When RhRu5 (space group Cmmm) is calculated with HSE, the bulk modulus B is 348 GPa.